Relaxed structures from a DFT study of Hg on Ge's site in Ge (Fd-3m)

They can include metastable forms and reference structures, such as a clean host or a free molecule. Learned potentials proposed many of the starting structures, and made any amorphous part.

A periodic cell (Ge255Hg), relaxed in r2SCAN:
256
Lattice="-11.352 11.352 11.352 11.352 -11.352 11.352 11.352 11.352 -11.352" pbc="T T T"
Ge 11.344 11.348 -8.517
Ge 12.764 7.099 -7.095
Ge 9.925 9.932 -7.095
Ge 8.486 5.703 -5.672
Ge 14.185 5.681 -5.678
Ge 11.344 8.517 -5.674
Ge 8.506 11.347 -5.673
Ge 5.671 14.182 -5.673
Ge 7.086 4.267 -4.25
Ge 12.761 4.267 -4.258
Ge 9.922 7.102 -4.25
Ge 12.77 9.931 -4.258
Ge 9.926 12.764 -4.253
Ge 7.087 15.602 -4.253
Ge 4.255 7.099 -4.247
Ge 7.089 9.933 -4.247
Ge 4.257 12.766 -4.247
Ge 8.503 2.844 -2.834
Ge 14.188 2.849 -2.847
Ge 5.671 5.684 -2.823
Ge 11.345 5.685 -2.834
Ge 2.839 8.515 -2.822
Ge 8.505 8.517 -2.823
Ge 5.673 11.35 -2.823
Ge 2.841 14.181 -2.823
Ge 8.511 14.187 -2.832
Ge 7.091 1.416 -1.419
Ge 4.255 4.25 -1.417
Ge 9.931 4.258 -1.418
Ge 15.608 4.263 -1.423
Ge 1.42 7.096 -1.402
Ge 7.084 7.104 -1.393
Ge 12.772 7.097 -1.419
Ge 4.256 9.933 -1.397
Ge 9.939 9.932 -1.417
Ge 1.428 12.761 -1.393
Ge 7.092 12.769 -1.403
Ge 4.256 15.616 -1.418
Ge 1.42 18.449 -1.419
Ge 2.837 -0.002 0
Ge 8.51 0 0.001
Ge 5.674 2.834 0.002
Ge 11.353 2.835 -0.007
Ge 17.023 2.829 -0.016
Ge 2.836 5.663 0.008
Ge 8.512 5.676 0.007
Ge 14.189 5.678 0
Ge 5.664 8.525 0.043
Ge 11.355 8.514 0.002
Ge 2.848 11.341 0.043
Ge 8.527 11.353 0.006
Ge -0.001 14.189 0.007
Ge 5.677 14.204 0.005
Ge 2.837 17.032 0.002
Ge 0.001 19.866 0
Ge 1.418 -1.418 1.42
Ge 7.094 -1.421 1.42
Ge 4.255 1.416 1.42
Ge 9.938 1.412 1.414
Ge 15.607 1.414 1.408
Ge 21.273 1.411 1.411
Ge 1.409 4.246 1.419
Ge 7.097 4.247 1.421
Ge 18.438 4.246 1.411
Ge 12.776 4.251 1.414
Ge 4.238 7.089 1.448
Ge 9.941 7.091 1.421
Ge 1.411 9.915 1.447
Ge 7.1 9.953 1.448
Ge 4.276 12.778 1.446
Ge 1.414 15.618 1.421
Ge 2.836 -2.838 2.839
Ge 8.52 -2.835 2.835
Ge 14.197 -2.831 2.832
Ge 19.858 -2.834 2.834
Ge 5.676 -0.001 2.839
Ge 11.358 -0.005 2.834
Ge 17.019 -0.009 2.831
Ge 2.833 2.832 2.839
Ge 8.522 2.829 2.837
Ge 14.193 2.83 2.834
Ge 19.837 2.81 2.833
Ge -0.059 5.617 2.835
Ge 5.684 5.667 2.844
Ge 11.36 5.666 2.837
Ge 17.024 5.668 2.834
Ge 8.521 8.505 2.843
Ge 14.189 8.512 2.839
Ge -0.011 11.36 2.843
Ge 2.828 14.198 2.843
Ge -0.01 17.036 2.837
Ge 2.744 8.423 2.868
Ge 5.763 11.442 2.87
Ge 1.345 7.021 4.247
Ge 7.167 12.843 4.245
Ge 7.1 -4.253 4.256
Ge 12.787 -4.24 4.258
Ge 18.429 -4.24 4.256
Ge 4.256 -1.42 4.257
Ge 9.939 -1.42 4.257
Ge 15.608 -1.42 4.257
Ge 1.411 1.414 4.256
Ge 7.101 1.414 4.258
Ge 12.787 1.401 4.256
Ge 18.429 1.401 4.258
Ge -1.461 4.216 4.258
Ge 4.256 4.249 4.257
Ge 9.972 4.216 4.255
Ge 15.608 4.25 4.256
Ge 7.167 7.021 4.269
Ge 12.775 7.088 4.257
Ge -1.427 9.932 4.257
Hg 4.254 9.929 4.255
Ge 9.939 9.932 4.257
Ge 1.344 12.843 4.267
Ge -1.46 15.649 4.255
Ge 4.256 15.615 4.256
Ge 5.763 8.422 5.643
Ge 2.744 11.438 5.642
Ge 8.522 -5.668 5.677
Ge 14.193 -5.669 5.68
Ge 5.676 -2.838 5.674
Ge 11.358 -2.834 5.68
Ge 17.019 -2.831 5.682
Ge 2.836 -0.001 5.674
Ge 8.52 -0.004 5.679
Ge 14.197 -0.009 5.682
Ge -0.011 2.829 5.677
Ge 5.679 2.832 5.674
Ge 11.379 2.81 5.68
Ge 8.572 5.617 5.679
Ge -2.848 5.666 5.676
Ge 2.829 5.666 5.671
Ge 14.192 5.669 5.678
Ge -0.011 8.505 5.671
Ge 11.357 8.51 5.674
Ge -2.845 11.356 5.674
Ge 8.521 11.36 5.67
Ge -5.681 14.196 5.679
Ge -0.059 14.248 5.679
Ge 5.683 14.198 5.67
Ge 7.097 -7.087 7.093
Ge 12.776 -7.09 7.1
Ge 4.255 -4.255 7.093
Ge 9.938 -4.251 7.1
Ge 7.094 -1.418 7.094
Ge 12.775 -1.42 7.105
Ge 4.257 1.416 7.093
Ge 9.943 1.411 7.102
Ge 1.414 4.247 7.092
Ge 7.104 4.245 7.094
Ge 12.778 4.246 7.102
Ge -1.43 7.09 7.093
Ge 4.276 7.086 7.067
Ge 9.943 7.085 7.094
Ge 15.606 7.095 7.093
Ge -4.261 9.933 7.093
Ge 7.099 9.912 7.065
Ge 1.41 9.951 7.067
Ge -7.095 12.77 7.094
Ge -1.432 12.78 7.094
Ge 4.236 12.774 7.064
Ge 5.675 -5.672 8.512
Ge 11.353 -5.674 8.521
Ge 2.838 -2.837 8.513
Ge 8.51 -2.838 8.513
Ge 0.002 0 8.513
Ge 5.674 -0.002 8.513
Ge 11.359 -0.005 8.529
Ge 2.837 2.833 8.511
Ge 8.519 2.828 8.518
Ge -5.677 5.678 8.513
Ge -0.001 5.676 8.507
Ge 5.677 5.661 8.508
Ge 11.361 5.67 8.518
Ge -8.514 8.514 8.513
Ge -2.843 8.514 8.511
Ge 2.848 8.524 8.471
Ge 8.526 8.513 8.506
Ge 5.664 11.34 8.47
Ge -5.679 11.351 8.513
Ge -0.015 11.353 8.508
Ge -8.515 14.187 8.513
Ge 8.512 14.189 8.507
Ge 9.931 -7.097 9.932
Ge 7.092 -4.255 9.932
Ge 4.256 -1.42 9.933
Ge 9.925 -1.42 9.935
Ge 1.421 1.416 9.932
Ge 7.092 1.416 9.933
Ge 4.256 4.249 9.931
Ge -1.419 4.258 9.932
Ge 9.933 4.255 9.934
Ge -4.261 7.097 9.932
Ge 1.428 7.104 9.906
Ge 7.093 7.096 9.916
Ge -7.096 9.933 9.933
Ge -1.428 9.932 9.931
Ge 4.256 9.932 9.91
Ge 9.939 9.932 9.93
Ge -9.932 12.768 9.932
Ge 1.42 12.769 9.916
Ge 7.084 12.76 9.905
Ge 11.345 -8.524 11.348
Ge 8.504 -5.682 11.348
Ge 0.009 2.844 11.348
Ge -2.833 5.686 11.348
Ge 2.841 5.684 11.336
Ge 8.511 5.678 11.345
Ge 0.007 8.518 11.336
Ge 5.673 8.515 11.336
Ge 2.839 11.35 11.336
Ge 8.505 11.347 11.336
Ge 5.673 -2.838 11.352
Ge 11.338 -2.839 11.359
Ge 2.839 -0.001 11.352
Ge 8.509 -0.001 11.354
Ge 5.675 2.834 11.353
Ge -5.678 8.515 11.352
Ge 4.257 -4.258 12.771
Ge 9.921 -4.267 12.771
Ge 1.421 -1.419 12.772
Ge 7.091 -1.42 12.772
Ge -1.408 1.428 12.771
Ge 4.254 1.418 12.772
Ge 9.922 1.422 12.772
Ge -4.248 4.268 12.771
Ge 1.426 4.267 12.764
Ge 7.087 4.263 12.766
Ge -7.095 7.097 12.772
Ge -1.41 7.102 12.764
Ge 4.257 7.1 12.76
Ge 9.926 7.101 12.766
Ge 1.423 9.933 12.76
Ge 7.089 9.932 12.76
Ge 8.507 -2.843 14.191
Ge 0.005 0.003 14.191
Ge 5.675 0 14.191
Ge 2.84 2.844 14.187
Ge 8.504 2.847 14.188
Ge -2.78 2.896 14.186
Ge -5.673 5.681 14.191
Ge 0.026 5.703 14.185
Ge 5.671 5.683 14.186
Ge 7.089 -4.264 15.608
Ge 4.256 -1.42 15.609
Ge 1.423 1.425 15.608
Ge 7.089 1.425 15.61
Ge -1.38 4.297 15.611
Ge 4.256 4.263 15.609
Ge 5.674 -2.84 17.026
Ge 2.837 0.001 17.026
Ge 0.008 2.847 17.029
Ge 1.421 -1.42 18.445
Ge -1.411 1.422 18.444
Ge 0.003 -0.001 19.864

A periodic cell (Ge255Hg, charge -2), relaxed in HSE06:
256
Lattice="-11.372 11.372 11.372 11.372 -11.372 11.372 11.372 11.372 -11.372" pbc="T T T"
Ge 9.92 12.763 -9.92
Ge 8.523 8.531 -8.523
Ge 11.331 11.358 -8.514
Ge 8.514 14.174 -8.515
Ge 7.106 7.105 -7.106
Ge 12.793 7.112 -7.108
Ge 9.958 9.926 -7.083
Ge 7.083 12.801 -7.083
Ge 8.526 5.683 -5.681
Ge 14.212 5.688 -5.69
Ge 5.681 8.525 -5.681
Ge 11.366 8.509 -5.666
Ge 8.523 11.367 -5.688
Ge 5.666 14.21 -5.666
Ge 7.102 4.264 -4.263
Ge 12.795 4.263 -4.263
Ge 4.26 7.103 -4.26
Ge 7.106 9.949 -4.262
Ge 9.951 7.093 -4.249
Ge 4.249 12.794 -4.25
Ge 8.523 2.841 -2.841
Ge 14.22 2.845 -2.841
Ge 5.673 5.676 -2.833
Ge 11.371 5.676 -2.833
Ge 2.832 8.516 -2.833
Ge 8.526 8.524 -2.84
Ge 5.681 11.369 -2.84
Ge 2.833 14.215 -2.833
Ge 7.098 1.422 -1.421
Ge 12.797 1.426 -1.416
Ge 18.505 1.425 -1.417
Ge 4.238 4.26 -1.417
Ge 9.946 4.26 -1.416
Ge 15.645 4.264 -1.421
Ge 1.417 7.082 -1.417
Ge 7.102 7.106 -1.421
Ge 12.795 7.106 -1.42
Ge 4.263 9.945 -1.421
Ge 9.951 9.951 -1.423
Ge 1.416 12.79 -1.416
Ge 7.108 12.794 -1.423
Ge 4.263 15.638 -1.42
Ge 1.421 18.488 -1.421
Ge 8.523 0.001 -0.001
Ge 14.22 0.001 0.002
Ge 19.886 -0.014 0.041
Hg 0.001 2.842 0.001
Ge 5.672 2.843 0
Ge 11.371 2.843 0
Ge 17.071 2.843 0.001
Ge 2.857 5.7 0.041
Ge 8.523 5.685 0.002
Ge 14.22 5.685 -0.001
Ge -0.001 8.515 0
Ge 5.705 8.549 0.006
Ge 11.371 8.529 0
Ge 2.841 11.366 0.002
Ge 8.538 11.382 0.001
Ge -0.001 14.215 0
Ge 5.685 14.215 0
Ge 2.841 17.063 -0.001
Ge -0.001 19.915 0.001
Ge 1.417 -1.396 1.418
Ge 7.102 -1.421 1.422
Ge 12.795 -1.421 1.421
Ge 4.238 1.426 1.418
Ge 9.946 1.426 1.417
Ge 15.645 1.421 1.422
Ge 7.098 4.264 1.422
Ge 12.797 4.26 1.417
Ge -1.418 7.082 1.418
Ge 4.288 7.131 1.414
Ge 9.948 7.106 1.421
Ge 1.421 9.941 1.422
Ge 7.121 9.965 1.421
Ge -1.417 12.79 1.417
Ge 4.263 12.791 1.421
Ge 1.416 15.64 1.417
Ge -1.422 18.488 1.422
Ge 1.451 4.294 1.452
Ge 2.832 -2.831 2.833
Ge 8.526 -2.839 2.841
Ge 14.212 -2.848 2.846
Ge 5.673 0.01 2.833
Ge 11.371 0.01 2.834
Ge 17.06 -0.005 2.849
Ge 8.523 2.845 2.842
Ge 14.22 2.841 2.842
Ge 5.683 5.691 2.849
Ge 11.372 5.676 2.834
Ge -2.834 8.516 2.833
Ge 2.848 8.527 2.849
Ge 8.531 8.533 2.846
Ge 14.217 8.524 2.841
Ge 0.001 11.366 2.842
Ge 5.69 11.375 2.846
Ge -2.834 14.215 2.834
Ge 2.833 14.215 2.834
Ge -0.003 17.063 2.842
Ge 5.681 17.06 2.841
Ge 2.856 2.883 2.858
Ge 0.04 5.7 2.857
Ge 1.417 1.425 4.239
Ge -1.418 4.26 4.239
Ge 7.106 -4.264 4.263
Ge 12.793 -4.266 4.27
Ge 4.26 -1.418 4.261
Ge 9.951 -1.407 4.25
Ge 15.634 -1.423 4.266
Ge 7.102 1.421 4.264
Ge 12.795 1.422 4.264
Ge 4.288 4.256 4.289
Ge 9.948 4.264 4.264
Ge 15.641 4.264 4.264
Ge -4.261 7.103 4.261
Ge 1.413 7.131 4.289
Ge 7.109 7.108 4.266
Ge 12.792 7.093 4.251
Ge -1.422 9.945 4.264
Ge 4.265 9.952 4.266
Ge 9.95 9.951 4.27
Ge -4.251 12.794 4.25
Ge 1.42 12.791 4.264
Ge 7.108 12.793 4.27
Ge -1.421 15.638 4.264
Ge 4.25 15.636 4.251
Ge 8.523 -5.681 5.689
Ge 14.204 -5.696 5.699
Ge 5.681 -2.839 5.682
Ge 11.366 -2.823 5.667
Ge 2.832 0.01 5.674
Ge 8.526 0.003 5.682
Ge 14.212 -0.003 5.691
Ge -0.001 2.843 5.673
Ge 5.705 2.848 5.706
Ge 11.371 2.843 5.686
Ge -2.834 5.676 5.674
Ge 2.848 5.691 5.684
Ge 8.531 5.688 5.691
Ge 14.217 5.683 5.682
Ge -5.682 8.525 5.682
Ge 0.005 8.548 5.706
Ge 5.69 8.533 5.691
Ge 11.377 8.509 5.667
Ge -2.841 11.369 5.682
Ge 2.845 11.375 5.691
Ge 8.538 11.382 5.699
Ge -5.667 14.21 5.667
Ge -0.001 14.215 5.686
Ge 5.666 14.22 5.667
Ge 12.789 -7.112 7.134
Ge 4.262 -4.264 7.107
Ge 9.958 -4.241 7.084
Ge 1.421 -1.421 7.103
Ge 7.106 -1.42 7.107
Ge 12.793 -1.427 7.109
Ge -1.422 1.421 7.099
Ge 4.263 1.421 7.103
Ge 9.951 1.419 7.109
Ge -4.264 4.264 7.103
Ge 1.421 4.264 7.099
Ge 7.121 4.264 7.122
Ge 12.792 4.266 7.109
Ge -7.107 7.105 7.107
Ge -1.422 7.106 7.103
Ge 4.265 7.108 7.11
Ge 9.95 7.112 7.109
Ge -4.263 9.949 7.107
Ge 12.785 9.926 7.084
Ge 1.42 9.965 7.122
Ge 7.111 9.954 7.112
Ge -7.084 12.801 7.084
Ge -1.424 12.794 7.109
Ge 4.269 12.793 7.109
Ge 7.083 15.628 7.084
Ge 8.514 -8.489 8.516
Ge 5.688 -5.681 8.524
Ge 11.331 -5.672 8.516
Ge 2.84 -2.839 8.527
Ge 8.523 -2.846 8.524
Ge -0.003 0.001 8.524
Ge 5.681 0.003 8.527
Ge 11.37 -0.006 8.53
Ge -2.843 2.841 8.524
Ge 2.841 2.845 8.524
Ge 8.538 2.843 8.539
Ge -5.682 5.683 8.527
Ge 0.001 5.685 8.524
Ge 5.69 5.688 8.532
Ge 11.373 5.691 8.531
Ge -8.524 8.531 8.524
Ge -2.841 8.524 8.527
Ge 2.845 8.533 8.532
Ge 8.538 8.541 8.539
Ge -5.689 11.367 8.524
Ge -0.001 11.382 8.539
Ge 5.698 11.382 8.54
Ge -8.515 14.174 8.515
Ge 9.92 -7.078 9.921
Ge 1.416 1.426 9.947
Ge -1.417 4.26 9.947
Ge 4.263 4.263 9.949
Ge 1.42 7.106 9.949
Ge -9.921 12.763 9.921
Ge 7.083 -4.241 9.959
Ge 4.25 -1.407 9.952
Ge 9.95 -1.431 9.951
Ge 7.108 1.419 9.952
Ge 9.955 4.268 9.956
Ge -4.251 7.093 9.952
Ge 7.108 7.112 9.951
Ge -7.084 9.926 9.959
Ge -1.424 9.951 9.952
Ge 4.269 9.951 9.951
Ge 9.954 9.976 9.955
Ge 8.515 -5.672 11.332
Ge -8.515 11.358 11.332
Ge 5.666 -2.824 11.367
Ge 2.833 0.009 11.372
Ge 8.529 -0.006 11.37
Ge -0.001 2.843 11.372
Ge 5.685 2.843 11.372
Ge -2.834 5.676 11.372
Ge 2.833 5.676 11.372
Ge 8.529 5.691 11.374
Ge -5.667 8.509 11.367
Ge -0.001 8.529 11.372
Ge 5.666 8.509 11.378
Ge 7.133 -7.112 12.79
Ge 4.269 -4.266 12.794
Ge 1.42 -1.421 12.796
Ge 7.108 -1.427 12.794
Ge -1.417 1.426 12.798
Ge 4.263 1.422 12.796
Ge -4.264 4.264 12.796
Ge 1.416 4.26 12.798
Ge 7.108 4.266 12.793
Ge -7.109 7.112 12.794
Ge -1.421 7.107 12.796
Ge 4.249 7.093 12.793
Ge 7.083 9.926 12.786
Ge 5.698 -5.696 14.206
Ge 0.001 0.001 14.221
Ge 5.69 -0.003 14.212
Ge -2.843 2.845 14.221
Ge 2.841 2.841 14.221
Ge -0.003 5.685 14.221
Ge 5.681 5.683 14.218
Ge 4.265 -1.423 15.635
Ge 1.421 1.422 15.646
Ge -1.422 4.264 15.646
Ge 4.263 4.264 15.642
Ge 2.848 -0.005 17.061
Ge -0.001 2.843 17.072
Ge -1.418 1.426 18.506
Ge 0.04 -0.014 19.887

A periodic cell (Ge255Hg, net moment 2 μB), relaxed in r2SCAN:
256
Lattice="-11.352 11.352 11.352 11.352 -11.352 11.352 11.352 11.352 -11.352" pbc="T T T"
Ge 9.931 12.77 -9.932
Ge 8.514 8.514 -8.513
Ge 12.77 7.094 -7.094
Ge 9.932 9.933 -7.094
Ge 8.508 5.682 -5.673
Ge 5.674 8.516 -5.673
Ge 11.352 8.514 -5.676
Ge 8.513 11.35 -5.675
Ge 5.674 14.189 -5.675
Ge 7.093 4.259 -4.256
Ge 12.771 4.258 -4.257
Ge 4.256 7.095 -4.256
Ge 9.931 7.096 -4.257
Ge 7.094 9.933 -4.255
Ge 4.257 12.771 -4.255
Ge 8.51 2.84 -2.836
Ge 14.188 2.85 -2.826
Ge 5.676 5.679 -2.835
Ge 11.349 5.679 -2.836
Ge 17.027 5.673 -2.841
Ge 2.839 8.516 -2.836
Ge 8.514 8.516 -2.835
Ge 5.678 11.355 -2.835
Ge 2.839 14.191 -2.835
Ge 7.093 1.418 -1.417
Ge 12.769 1.419 -1.418
Ge 4.258 4.248 -1.428
Ge 9.932 4.258 -1.418
Ge 15.61 4.266 -1.41
Ge 1.419 7.095 -1.42
Ge 7.09 7.101 -1.413
Ge 12.77 7.097 -1.417
Ge 4.259 9.935 -1.416
Ge 9.956 9.936 -1.443
Ge 1.425 12.767 -1.413
Ge 7.103 12.779 -1.426
Ge 4.26 15.633 -1.443
Ge 1.42 18.447 -1.417
Ge 2.837 -0.001 0
Ge 8.5 0.001 0.014
Ge 14.189 0 0.001
Ge 19.865 -0.001 0
Ge 5.674 2.839 0.001
Ge 11.349 2.84 0.004
Ge 17.026 2.838 0
Ge 2.836 5.664 -0.012
Ge 8.51 5.68 0.003
Ge 14.187 5.682 0.006
Ge 5.678 8.529 0.015
Ge 11.348 8.516 0
Ge 2.852 11.355 0.014
Ge 8.547 11.356 -0.034
Ge 0.004 14.187 0.003
Ge 5.68 14.225 -0.035
Ge 2.839 17.025 0
Ge 0.006 19.864 0.006
Ge 1.422 -1.418 1.423
Ge 7.086 -1.422 1.427
Ge 12.771 -1.418 1.419
Ge 18.447 -1.42 1.419
Ge 4.256 1.419 1.419
Ge 9.931 1.418 1.421
Ge 15.608 1.419 1.419
Ge 1.417 4.257 1.419
Ge 7.093 4.259 1.421
Ge 12.77 4.259 1.421
Ge 18.445 4.256 1.42
Ge -1.42 7.094 1.419
Ge 4.248 7.093 1.415
Ge 9.925 7.102 1.424
Ge 1.417 9.925 1.415
Ge 7.127 9.975 1.386
Ge -1.417 12.769 1.421
Ge 4.298 12.805 1.385
Ge 1.425 15.603 1.423
Ge -1.418 18.447 1.421
Ge 2.839 -2.841 2.839
Ge 8.513 -2.839 2.84
Ge 14.194 -2.833 2.838
Ge -0.001 -0.001 2.839
Ge 5.673 0.001 2.841
Ge 11.351 -0.001 2.839
Ge 17.025 -0.003 2.838
Ge 2.837 2.838 2.838
Ge 8.513 2.839 2.839
Ge 14.189 2.839 2.839
Ge 19.852 2.824 2.838
Ge -0.031 5.645 2.838
Ge 5.672 5.681 2.842
Ge 11.348 5.679 2.838
Ge 2.768 8.444 2.82
Ge -2.838 8.514 2.838
Ge 8.497 8.529 2.836
Ge 0.004 11.349 2.842
Ge 5.73 11.409 2.779
Ge -2.838 14.189 2.839
Ge 2.852 14.175 2.835
Ge 0.003 17.025 2.838
Hg 4.291 9.966 4.225
Ge 7.125 12.802 4.215
Ge 7.094 -4.259 4.257
Ge 18.443 -4.254 4.256
Ge 12.78 -4.247 4.258
Ge 4.257 -1.419 4.256
Ge 9.932 -1.42 4.258
Ge 15.609 -1.418 4.257
Ge 1.419 1.419 4.256
Ge 7.095 1.419 4.258
Ge 12.774 1.415 4.256
Ge 18.439 1.411 4.26
Ge -1.44 4.237 4.26
Ge 9.941 4.249 4.255
Ge 4.255 4.259 4.259
Ge 15.608 4.257 4.258
Ge -4.257 7.095 4.256
Ge 1.386 7.062 4.254
Ge 7.098 7.094 4.267
Ge 12.769 7.095 4.258
Ge -1.418 9.931 4.259
Ge 9.929 9.935 4.255
Ge -4.257 12.771 4.258
Ge 1.417 12.775 4.266
Ge -1.428 15.617 4.255
Ge 4.259 15.606 4.255
Ge 14.19 -5.675 5.676
Ge 5.674 -2.841 5.675
Ge 11.352 -2.837 5.676
Ge 2.843 0.001 5.671
Ge 8.514 -0.001 5.676
Ge 14.191 -0.001 5.679
Ge -0.002 2.834 5.676
Ge 5.676 2.838 5.677
Ge 11.358 2.832 5.678
Ge -2.842 5.674 5.675
Ge 2.833 5.671 5.682
Ge 8.525 5.665 5.678
Ge 14.189 5.677 5.675
Ge 5.69 8.443 5.748
Ge -0.005 8.509 5.682
Ge 11.349 8.516 5.674
Ge -2.838 11.352 5.676
Ge 2.767 11.368 5.747
Ge 8.497 11.354 5.661
Ge -5.677 14.19 5.676
Ge -0.012 14.201 5.678
Ge 5.678 14.175 5.661
Ge 2.839 17.026 5.674
Ge 4.256 -4.258 7.095
Ge 9.931 -4.257 7.094
Ge 1.428 -1.42 7.085
Ge 7.091 -1.418 7.092
Ge 12.77 -1.42 7.096
Ge -1.417 1.417 7.092
Ge 4.258 1.419 7.095
Ge 9.934 1.418 7.096
Ge -4.259 4.259 7.092
Ge 1.417 4.252 7.097
Ge 7.095 4.256 7.097
Ge 12.772 4.256 7.095
Ge -1.424 7.093 7.097
Ge 4.26 7.06 7.131
Ge 9.933 7.095 7.095
Ge -4.257 9.934 7.095
Ge 1.385 9.936 7.129
Ge 7.098 9.924 7.097
Ge 12.769 9.932 7.095
Ge -1.42 12.771 7.097
Ge 4.248 12.775 7.097
Ge 9.925 12.767 7.088
Ge 7.09 15.602 7.089
Ge 11.349 -5.678 8.511
Ge 2.838 -2.838 8.514
Ge 8.508 -2.84 8.508
Ge 0.015 0 8.498
Ge 5.675 -0.001 8.514
Ge 11.355 0 8.517
Ge -2.835 2.842 8.507
Ge 2.838 2.834 8.516
Ge 8.516 2.834 8.517
Ge 5.675 5.643 8.547
Ge -5.676 5.693 8.498
Ge -0.001 5.676 8.515
Ge 11.354 5.674 8.516
Ge -8.515 8.515 8.513
Ge -2.842 8.515 8.516
Ge 2.832 8.508 8.519
Ge 8.525 8.512 8.526
Ge 5.672 11.348 8.51
Ge -5.678 11.351 8.514
Ge -0.032 11.352 8.546
Ge 11.348 11.352 8.511
Ge 8.51 14.187 8.51
Ge 9.932 -7.096 9.932
Ge 7.093 -4.257 9.931
Ge 4.256 -1.419 9.933
Ge 9.924 -1.417 9.925
Ge 1.421 1.417 9.931
Ge 7.093 1.418 9.935
Ge -1.418 4.258 9.932
Ge 9.934 4.256 9.934
Ge -4.259 7.098 9.931
Ge 1.417 7.093 9.938
Ge 7.095 7.093 9.934
Ge -7.096 9.932 9.933
Ge 4.255 9.931 9.932
Ge 9.941 9.935 9.942
Ge 7.093 12.769 9.931
Ge 4.254 4.236 9.955
Ge -1.44 9.931 9.954
Ge 11.349 -8.517 11.35
Ge 11.34 -2.84 11.34
Ge 0.006 2.841 11.349
Ge -2.835 5.683 11.349
Ge 8.51 -5.678 11.35
Ge 5.675 -2.838 11.352
Ge 2.837 -0.002 11.353
Ge 8.514 -0.001 11.353
Ge 5.676 2.824 11.367
Ge 2.838 5.674 11.356
Ge 8.516 5.674 11.356
Ge -5.678 8.513 11.353
Ge -0.003 8.515 11.356
Ge 5.676 8.514 11.353
Ge 4.258 -4.253 12.775
Ge 1.417 -1.419 12.771
Ge 7.095 -1.42 12.771
Ge -1.413 1.427 12.763
Ge 4.254 1.411 12.779
Ge -4.249 4.264 12.763
Ge 1.421 4.259 12.773
Ge 7.093 4.255 12.773
Ge -7.095 7.093 12.771
Ge -1.418 7.098 12.773
Ge 4.258 7.095 12.771
Ge 5.674 -5.676 14.191
Ge 2.834 -2.836 14.191
Ge -0.004 0.003 14.187
Ge 5.676 -0.003 14.193
Ge 2.837 2.837 14.192
Ge -2.805 2.871 14.186
Ge -5.674 5.673 14.187
Ge 0.015 5.692 14.19
Ge 5.675 5.676 14.191
Ge 4.256 -1.418 15.608
Ge 1.417 1.419 15.609
Ge -1.396 4.28 15.606
Ge 4.256 4.257 15.61
Ge 5.676 -2.833 17.023
Ge 2.834 -0.001 17.026
Ge -0.004 2.838 17.026
Ge -2.838 5.673 17.026
Ge 4.256 -4.247 18.437
Ge 4.258 1.415 18.444
Ge 1.418 4.255 18.446
Ge 2.835 2.832 19.86
Ge 1.418 1.418 21.283
